{"compound": "MgZrO3", "space_group": "R-3", "system": "partner: Ru(0001), face: (0 1 5)", "method": "r2SCAN", "W_adh with Ru(0001) (DFT, r²SCAN) [J m⁻²]": 0.84}
{"compound": "titanium aluminum carbide (Ti₄AlC₃)", "space_group": "P6₃/mmc", "method": "r2SCAN", "W_adh with Ru(0001) (DFT, r²SCAN) [J m⁻²]": 4.90, "ratio of work of adhesion to work of cohesion for the interface with Ru(0001) (DFT-r2SCAN)": 0.871}
{"compound": "Nb₂CP MAX phase", "method": "r2SCAN", "W_adh with Ru(0001) (DFT, r²SCAN) [J m⁻²]": 2.20, "ratio of work of adhesion to work of cohesion for the interface with Ru(0001) (DFT-r2SCAN)": 0.39}
{"compound": "Co8Si", "space_group": "I4/mmm", "method": "r2SCAN", "W_adh with Ru(0001) (DFT, r²SCAN) [J m⁻²]": 4.14}
{"compound": "titanium gallium germanide (Ti₂GaGe₃)", "space_group": "Amm2", "method": "r2SCAN", "W_adh with Ru(0001) (DFT, r²SCAN) [J m⁻²]": 3.13, "ratio of work of adhesion to work of cohesion for the interface with Ru(0001) (DFT-r2SCAN)": 0.556}
{"compound": "Zr₂Zn₂Al intermetallic", "space_group": "Cmmm", "method": "r2SCAN", "W_adh with Ru(0001) (DFT, r²SCAN) [J m⁻²]": 3.83}
{"compound": "Ti6AlSn", "space_group": "P-6m2", "method": "r2SCAN", "W_adh with Ru(0001) (DFT, r²SCAN) [J m⁻²]": 5.14}